Calculated properties

| compound | case | theory | highest spin moment of any atom [μB] |
|---|---|---|---|
| rhombohedral chromium(III) chloride | isolated sheet, 2 layers | vdW-DF-C09 | 2.793 |